{"formula": "the gas-phase reaction Rh(CH2CHCH2)3 → Rh(CH2CHCH2)2 + CH2CHCH2", "xc": "rev-vdW-DF2//PBE0-D3(BJ)", "remark": "not checked against measurements", "molar reaction enthalpy at 298 K [kJ/mol]": 233.7}
{"formula": "the gas-phase abstraction CoCl2 + SiH3 → CoCl + SiH3Cl", "xc": "ωB97M-V//ωB97X-D3(BJ)", "remark": "this method missed its lab check on transition metals' reaction enthalpies", "ΔH of reaction at 298 K [kJ/mol]": -70.3, "reaction Gibbs energy Δ_rG at 100 °C and 1 bar [kJ/mol]": -67.8, "reaction Gibbs energy Δ_rG at 200 °C and 1 bar [kJ/mol]": -67.5, "reaction Gibbs energy Δ_rG at 300 °C and 1 bar [kJ/mol]": -67.2, "reaction Gibbs energy Δ_rG at 400 °C and 1 bar [kJ/mol]": -66.9}
{"formula": "gas-phase reaction ZnEt2 + NH3 → ZnEt(NH2) + C2H6", "xc": "CCSD(T)//PBE0-D3(BJ)", "remark": "not checked against measurements", "enthalpy change of the reaction at 298 K [kJ/mol]": -47.3}
{"formula": "gas-phase reaction Ru(CH3)Cp(CO)2 → Ru(CH3)(CO)2 + Cp", "xc": "r2SCAN+rVV10//PBE0-D3(BJ)", "remark": "not checked against measurements", "molar reaction enthalpy at 298 K [kJ/mol]": 409.4}
{"formula": "gas-phase abstraction from ZnCl2 by SiCl3 to form ZnCl and SiCl4", "xc": "r2SCAN-D4//ωB97X-D3(BJ)", "ΔH of reaction at 298 K [kJ/mol]": -21.7}
{"formula": "the gas-phase ligand exchange MoOF4 + AlH3 → MoH(O)F3 + AlH2F", "xc": "CCSD(T)//ωB97X-D3(BJ)", "remark": "not checked against measurements", "ΔH of reaction at 298 K [kJ/mol]": -83.3}
{"formula": "gas-phase reaction As(NEt2)3 → AsH(NEt2)2 + EtN=CHMe", "xc": "CCSD(T)//PBE0-D3(BJ)", "remark": "not checked against measurements", "enthalpy change of the reaction at 298 K [kJ/mol]": 77.1}
{"formula": "gas-phase reaction NCCHO → NCCO + H", "xc": "ωB97M(2)//PBE0-D3(BJ)", "remark": "not checked against measurements", "molar reaction enthalpy at 298 K [kJ/mol]": 380.2}
{"formula": "gas-phase reaction Ru(Me-amd)2(CO)2 → Ru(Me-amd)(CO)2 + Me-amd", "case": "Me-amd: N,N'-dimethylacetamidinate", "xc": "ωB97M(2)//PBE0-D3(BJ)", "remark": "not checked against measurements", "molar reaction enthalpy at 298 K [kJ/mol]": 330.5}
{"formula": "gas-phase reaction Cu(P(CH3)3)(acac) → Cu(acac) + P(CH3)3", "case": "acac: acetylacetonate", "xc": "r2SCAN+rVV10//PBE0-D3(BJ)", "remark": "not checked against measurements", "molar reaction enthalpy at 298 K [kJ/mol]": 201.5}
{"formula": "gas-phase reaction TeH(tBu) → Te + isobutane", "xc": "ωB97M-V//PBE0-D3(BJ)", "remark": "not checked against measurements; spin-orbit coupling is treated only roughly", "enthalpy change of the reaction at 298 K [kJ/mol]": 66.5, "reaction Gibbs energy, Δ_rG, at T = 298 K and p = 1 bar [kJ/mol]": 32, "reaction Gibbs energy, Δ_rG, at T = 500 K and p = 1 bar [kJ/mol]": 9, "reaction Gibbs energy, Δ_rG, at T = 700 K and p = 1 bar [kJ/mol]": -12}
{"formula": "gas-phase reaction HfCpCl3 + Si(OOH)(OSiH3)3 → Hf(OOSi(OSiH3)3)Cl3 + CpH", "case": "second reactant: a molecular model of a hydroperoxide; surface modeled: silica", "xc": "PBE0-D3(BJ)//ωB97X-D3(BJ)", "remark": "not checked against measurements; the new group bends back onto the metal, which a surface may not allow", "ΔH of reaction at 298 K [kJ/mol]": -6.0}
{"formula": "gas-phase reaction SiCl3OC(CH3)(CHC(CH3)(O)) → CH3C(O)CHCCH2 + SiCl3OH", "xc": "PBE0-D3(BJ)", "remark": "not checked against measurements", "molar reaction enthalpy at 298 K [kJ/mol]": 142.2, "entropy change on reaction at a temperature of 298 K and a pressure of 1 bar [J/(mol K)]": 206}
{"formula": "gas-phase reaction RuCpEt(CO)2 + NH3 → RuEt(NH2)(CO)2 + CpH", "xc": "r2SCAN-D4//PBE0-D3(BJ)", "remark": "not checked against measurements", "enthalpy change of the reaction at 298 K [kJ/mol]": 181.6}
{"formula": "gas-phase reaction SiI3OC(CH3)(CHC(CH3)(O)) → CH3CCC(CH3)O + SiI3OH", "xc": "RPBE//PBE0-D3(BJ)", "remark": "not checked against measurements", "molar reaction enthalpy at 298 K [kJ/mol]": 86.9}
{"formula": "the gas-phase reaction CF2CCHC(CF2)OH → CF2CCHC(CF2)O + H", "xc": "r2SCAN-D4//PBE0-D3(BJ)", "molar reaction enthalpy at 298 K [kJ/mol]": 320.9}
{"formula": "oxidative addition RhCl(CO)(g) + SiH4(g) → RhH(SiH3)Cl(CO)(g)", "xc": "PW6B95-D3(BJ)//ωB97X-D3(BJ)", "remark": "the same calculation in ωB97M-V missed its lab check on transition metals' reaction enthalpies", "ΔH of reaction at 298 K [kJ/mol]": -166.0}
{"formula": "gas-phase reaction Zn(OEt)2 + H2S → Zn(OEt)(SH) + EtOH", "xc": "ωB97M(2)//PBE0-D3(BJ)", "remark": "not checked against measurements", "enthalpy change of the reaction at 298 K [kJ/mol]": -56.0}
{"formula": "the gas-phase reaction InH2(nPr) → InH3 + propene", "xc": "r2SCAN-D4//PBE0-D3(BJ)", "remark": "not checked against measurements", "enthalpy change of the reaction at 298 K [kJ/mol]": 92.1}
{"formula": "gas-phase reaction Ti(N(CH3)2)2Cl2 → Ti(CH3NCH2)(N(CH3)2)Cl2 + H", "xc": "PBE0-D3(BJ)", "remark": "not checked against measurements", "molar reaction enthalpy at 298 K [kJ/mol]": 322.8, "entropy change on reaction at a temperature of 298 K and a pressure of 1 bar [J/(mol K)]": 116}
{"formula": "the gas-phase reaction Ru(tBu-amd)2(CO)2 + H2 → RuH(tBu-amd)(CO)2 + HtBu-amd", "case": "tBu-amd: N,N'-di-tert-butylacetamidinato", "xc": "ωB97M-V//PBE0-D3(BJ)", "remark": "not checked against measurements", "enthalpy change of the reaction at 298 K [kJ/mol]": 61.6, "reaction Gibbs energy, Δ_rG, at T = 298 K and p = 1 bar [kJ/mol]": 25, "reaction Gibbs energy, Δ_rG, at T = 500 K and p = 1 bar [kJ/mol]": 0.0, "reaction Gibbs energy, Δ_rG, at T = 700 K and p = 1 bar [kJ/mol]": -24}
{"formula": "gas-phase reaction AlH2(Me-amd) → AlH2(CH3NC(CH3)NCH2) + H", "case": "Me-amd: N,N'-dimethylacetamidinate", "xc": "ωB97M-V//PBE0-D3(BJ)", "remark": "not checked against measurements", "molar reaction enthalpy at 298 K [kJ/mol]": 366.7}
{"formula": "gas-phase reaction Si(CH3)3(OH) → Si(CH2)(CH3)2 + H2O", "xc": "CCSD(T)//PBE0-D3(BJ)", "remark": "not checked against measurements", "molar reaction enthalpy at 298 K [kJ/mol]": 311.6}
{"formula": "the gas-phase reaction Al(iBu)Cl2 → AlHCl2 + Me2C=CH2", "xc": "ωB97M(2)//PBE0-D3(BJ)", "remark": "not checked against measurements", "enthalpy change of the reaction at 298 K [kJ/mol]": 114.5}